Simulation summary

zinc-blende gallium mononitride, +2% biaxial strain in the (110) plane
functional: DFT-PBEsol
conduction-band effective mass: 0.14 m_e
experiment: unstrained GaN (zincblende, F-43m): electron mass 0.15 m_e

NaLaScNbO6 (C2/m), +1% uniaxial strain along [100]
functional: DFT-PBEsol
remark: doubtful
conduction-band effective mass: 0.82 m_e

CaZnO<sub>2</sub> (C2/m, No. 12)
functional: DFT-PBEsol
conduction-band effective mass: 0.33 m_e

β-LaSc3B4O12 (R32), -1% uniaxial strain along [1-100]
functional: DFT-PBEsol
remark: doubtful
conduction-band effective mass: 7.68 m_e

Bi3AlO6 (R3)
functional: DFT-PBEsol
conduction-band effective mass: 1.41 m_e

ordered Hf<sub>0.25</sub>Ti<sub>0.75</sub>O<sub>2</sub> (Cmmm, No. 65)
functional: PBE+U
remark: doubtful
conduction-band effective mass: 0.92 m_e

vacancy-ordered double perovskite cesium chlorostannate, +2.4% biaxial strain in the (001) plane, other dimensions held
functional: vdW-DF-cx
conduction-band effective mass: 0.60 m_e

ordered Ge<sub>2.5</sub>Si<sub>0.5</sub>N<sub>4</sub> (F-43m, No. 216)
functional: GLLB-SC
conduction-band effective mass: 0.39 m_e

Hf<sub>2</sub>ZrTiO<sub>8</sub> (P-42m, No. 111), -1.2% biaxial strain in the (001) plane
functional: DFT-PBEsol
conduction-band effective mass: 2.00 m_e

yttrium orthotantalate (YTaO<sub>4</sub>) (P-4m2, No. 115)
functional: DFT-PBE
remark: doubtful
conduction-band effective mass: 0.68 m_e

AuCu<sub>2</sub>I<sub>3</sub> (P3m1, No. 156), +2.4% uniaxial strain along [11-20], other dimensions held
functional: DFT-PBEsol
conduction-band effective mass: 0.09 m_e

Pb2ZrTiO6 (Pmm2)
functional: DFT-PBEsol
remark: doubtful
conduction-band effective mass: 1.01 m_e

ordered W<sub>0.5</sub>Mo<sub>0.5</sub>S<sub>2</sub> (P-6m2, No. 187), +3% biaxial strain in the (0001) plane
functional: LDA+SOC
conduction-band effective mass: 0.60 m_e

Li<sub>8</sub>GeO<sub>6</sub> (R-3, No. 148), +1.6% biaxial strain in the (0001) plane
functional: DFT-PBE
conduction-band effective mass: 0.65 m_e

Ca<sub>2</sub>AlTaO<sub>6</sub> (P4/mmm, No. 123)
functional: DFT (LDA)
remark: doubtful
conduction-band effective mass: 0.38 m_e

ZrSiN<sub>2</sub>O (Cc, No. 9), on the lattice of GeSiN2O
functional: rev-vdW-DF2
conduction-band effective mass: 1.67 m_e

tin(IV) oxide (SnO<sub>2</sub>) (P6<sub>2</sub>22, No. 180)
functional: DFT-r2SCAN
conduction-band effective mass: 0.36 m_e
experiment: SnO2 (P42/mnm): electron mass 0.3 m_e (density-of-states)

CuBiCl<sub>4</sub> (C2/m, No. 12)
functional: DFT (LDA)
conduction-band effective mass: 0.64 m_e

Sr<sub>2</sub>SbTaO<sub>6</sub> (I4/m, No. 87)
functional: DFT-r2SCAN
conduction-band effective mass: 0.52 m_e

Sc<sub>3</sub>Ga<sub>2</sub>AlN<sub>6</sub> (P3m1, No. 156), +3% biaxial strain in the (0001) plane, other dimensions held
functional: DFT-PBE
conduction-band effective mass: 0.24 m_e

RbCs4I3Br2 (P4/mmm)
functional: DFT-PBE
conduction-band effective mass: 0.31 m_e

BePbF<sub>4</sub> (Pnma, No. 62), at 2 GPa
functional: DFT-r2SCAN
conduction-band effective mass: 0.77 m_e

B4N3P (Cm), +0.75% biaxial strain in the (001) plane
functional: DFT-r2SCAN
conduction-band effective mass: 0.43 m_e

molybdenum sulfoselenide (MoSeS) (P-6m2, No. 187), -0.75% biaxial strain in the (0001) plane
functional: DFT (LDA)
conduction-band effective mass: 0.61 m_e

Ruddlesden-Popper Sr2TiO4 (I4/mmm), at 2 GPa
functional: DFT-r2SCAN
remark: doubtful
conduction-band effective mass: 0.64 m_e

magnesium metastannate (MgSnO<sub>3</sub>) (R32, No. 155)
functional: DFT-PBEsol
conduction-band effective mass: 0.26 m_e

ordered Cs<sub>0.5</sub>K<sub>0.5</sub>Cl (Cmcm, No. 63)
functional: SCAN
conduction-band effective mass: 0.46 m_e

LaScAl<sub>2</sub>O<sub>6</sub> (P-3m1, No. 164)
functional: DFT-PBEsol
conduction-band effective mass: 0.40 m_e

Tl<sub>2</sub>MgZnH<sub>6</sub> (Fm-3m, No. 225)
functional: mBJ
conduction-band effective mass: 0.29 m_e

Ag<sub>5</sub>PS<sub>4</sub>Cl<sub>2</sub> (Amm2, No. 38)
functional: LAK
conduction-band effective mass: 0.27 m_e

TaVO5 (C2/m)
functional: DFT-PBE
remark: doubtful
conduction-band effective mass: 0.97 m_e

Tl<sub>6</sub>SiGeF<sub>14</sub> (Cmmm, No. 65)
functional: DFT-PBEsol
conduction-band effective mass: 0.48 m_e